Simulation summary

Calculations on a (110)-oriented In₃CuAu₂Y₂Ca surface in Amm2 (film thickness 3.6 Å) with DFT (LDA) yield a near-Fermi-level density of states (DOS, window half-width ≈ 0.2 eV) of 0.821 states/eV per atom. Calculations on a (010)-oriented Bi₃Ni surface in Pnma (film thickness 6.1 Å) with DFT (LDA) (remark: doubtful) yield a near-Fermi-level density of states (DOS, window half-width ≈ 0.2 eV) of 0.475 states/eV per atom. With DFT-r2SCAN, we obtain for a (0001)-oriented In₃Mg₄ surface in P6₃/m (film thickness 10.6 Å) (remark: doubtful) a near-Fermi-level density of states (DOS, window half-width ≈ 0.2 eV) of 0.282 states/eV per atom. With DFT-PBEsol, we obtain for a (001)-oriented tetragonal CsO₂ surface (film thickness 7.1 Å) a near-Fermi-level density of states (DOS, window half-width ≈ 0.2 eV) of 2.242 states/eV per atom.